Computed values

ensemble Monte Carlo (on r²SCAN's valleys corrected by HSE06) predicts that stannite Ag2ZnSnS4 has a drop in electron drift velocity from its peak to its value at twice the peak field of 24 %, a peak electron drift velocity of 1.67 10⁷ cm/s, an electric field to reach 90% of the maximum electron drift velocity of 30 kV/cm, a Monte Carlo electron mobility along the field of 780 cm² V⁻¹ s⁻¹, a field strength at which the electron drift velocity v_d peaks of 43 kV/cm and an ensemble-averaged electron energy at a field strength of 100 kV/cm of 0.518 eV.

ensemble Monte Carlo (on r²SCAN's valleys corrected by HSE06) predicts that sulvanite-type Cu3NbS4 has a drop in electron drift velocity from its peak to its value at twice the peak field of 6 %, a peak electron drift velocity of 0.39 10⁷ cm/s, an electric field to reach 90% of the maximum electron drift velocity of 91 kV/cm, a Monte Carlo electron mobility along the field of 100 cm² V⁻¹ s⁻¹, an ensemble-averaged electron energy at a field strength of 100 kV/cm of 0.080 eV and a mean electron velocity over the first 50 nm of travel (E = 100 kV/cm) of 0.36 10⁷ cm/s.

ensemble Monte Carlo (on r²SCAN's valleys corrected by HSE06) predicts that defect chalcopyrite ZnGa2S4 has a drop in electron drift velocity from its peak to its value at twice the peak field of 23 %, a peak electron drift velocity of 1.591 10⁷ cm/s, an electric field to reach 90% of the maximum electron drift velocity of 65 kV/cm, a Monte Carlo electron mobility along the field of 360 cm² V⁻¹ s⁻¹, a field strength at which the electron drift velocity v_d peaks of 89 kV/cm and an ensemble-averaged electron energy at a field strength of 100 kV/cm of 0.291 eV.

ensemble Monte Carlo (on r²SCAN's valleys corrected by HSE06) predicts that Ag2GeSeS2 (No. 36) has a drop in electron drift velocity from its peak to its value at twice the peak field of 28 %, a peak electron drift velocity of 1.535 10⁷ cm/s, an electric field to reach 90% of the maximum electron drift velocity of 19 kV/cm, a Monte Carlo electron mobility along the field of 1000 cm² V⁻¹ s⁻¹, a field strength at which the electron drift velocity v_d peaks of 28 kV/cm and an ensemble-averaged electron energy at a field strength of 100 kV/cm of 0.562 eV.

ensemble Monte Carlo (on r²SCAN's valleys corrected by HSE06) predicts that Mg3HgS4 (P-43m) has a drop in electron drift velocity from its peak to its value at twice the peak field of 22 %, a peak electron drift velocity of 1.70 10⁷ cm/s, an electric field to reach 90% of the maximum electron drift velocity of 100 kV/cm, a Monte Carlo electron mobility along the field of 220 cm² V⁻¹ s⁻¹, a field strength at which the electron drift velocity v_d peaks of 140 kV/cm and an ensemble-averaged electron energy at a field strength of 100 kV/cm of 0.140 eV.

ensemble Monte Carlo (on r²SCAN's valleys corrected by HSE06) gives ordered AlSb0.5As0.5 (No. 115) a drop in electron drift velocity from its peak to its value at twice the peak field of 13 %, a peak electron drift velocity of 1.56 10⁷ cm/s, an electric field to reach 90% of the maximum electron drift velocity of 14 kV/cm, a Monte Carlo electron mobility along the field of 2100 cm² V⁻¹ s⁻¹, an ensemble-averaged electron energy at a field strength of 100 kV/cm of 0.536 eV and a mean electron velocity over the first 50 nm of travel (E = 100 kV/cm) of 2.48 10⁷ cm/s.

ensemble Monte Carlo (on r²SCAN's valleys corrected by HSE06) gives SrGa2Te4 (No. 66) a drop in electron drift velocity from its peak to its value at twice the peak field of 24 %, a peak electron drift velocity of 0.96 10⁷ cm/s, an electric field to reach 90% of the maximum electron drift velocity of 26 kV/cm, a Monte Carlo electron mobility along the field of 360 cm² V⁻¹ s⁻¹, a field strength at which the electron drift velocity v_d peaks of 35 kV/cm and an ensemble-averaged electron energy at a field strength of 20 kV/cm of 0.075 eV.

ensemble Monte Carlo (on r²SCAN's valleys corrected by HSE06) predicts that Ag2ZnSiS4 (No. 7) has a drop in electron drift velocity from its peak to its value at twice the peak field of 38 %, a peak electron drift velocity of 1.76 10⁷ cm/s, an electric field to reach 90% of the maximum electron drift velocity of 51 kV/cm, a Monte Carlo electron mobility along the field of 430 cm² V⁻¹ s⁻¹, a field strength at which the electron drift velocity v_d peaks of 67 kV/cm and an ensemble-averaged electron energy at a field strength of 100 kV/cm of 0.572 eV.

ensemble Monte Carlo (on r²SCAN's valleys corrected by HSE06) gives Ga4SnO8 (No. 12) a drop in electron drift velocity from its peak to its value at twice the peak field of 33 %, a peak electron drift velocity of 2.57 10⁷ cm/s, an electric field to reach 90% of the maximum electron drift velocity of 340 kV/cm, a Monte Carlo electron mobility along the field of 260 cm² V⁻¹ s⁻¹, a field strength at which the electron drift velocity v_d peaks of 460 kV/cm and an ensemble-averaged electron energy at a field strength of 20 kV/cm of 0.042 eV.

ensemble Monte Carlo (on r²SCAN's valleys corrected by HSE06) gives Ca2AgGaTe4 (No. 121) (remark: with the atoms held under strain) a drop in electron drift velocity from its peak to its value at twice the peak field of 23 %, a peak electron drift velocity of 0.72 10⁷ cm/s, an electric field to reach 90% of the maximum electron drift velocity of 22 kV/cm, a Monte Carlo electron mobility along the field of 360 cm² V⁻¹ s⁻¹, a field strength at which the electron drift velocity v_d peaks of 32 kV/cm and an ensemble-averaged electron energy at a field strength of 20 kV/cm of 0.067 eV.

ensemble Monte Carlo (on r²SCAN's valleys corrected by HSE06) predicts that SrZn2As2 (No. 164) (remark: with couplings borrowed from higher states) has a drop in electron drift velocity from its peak to its value at twice the peak field of 13 %, a peak electron drift velocity of 1.09 10⁷ cm/s, an electric field to reach 90% of the maximum electron drift velocity of 18 kV/cm, a Monte Carlo electron mobility along the field of 720 cm² V⁻¹ s⁻¹, an ensemble-averaged electron energy at a field strength of 20 kV/cm of 0.091 eV and a mean electron velocity over the first 50 nm of travel (E = 20 kV/cm) of 0.97 10⁷ cm/s.

ensemble Monte Carlo (on r²SCAN's valleys corrected by HSE06) gives cubic spinel CuIn5S8 a drop in electron drift velocity from its peak to its value at twice the peak field of 29 %, a peak electron drift velocity of 1.90 10⁷ cm/s, an electric field to reach 90% of the maximum electron drift velocity of 33 kV/cm, a Monte Carlo electron mobility along the field of 820 cm² V⁻¹ s⁻¹, a field strength at which the electron drift velocity v_d peaks of 46 kV/cm and an ensemble-averaged electron energy at a field strength of 100 kV/cm of 0.755 eV.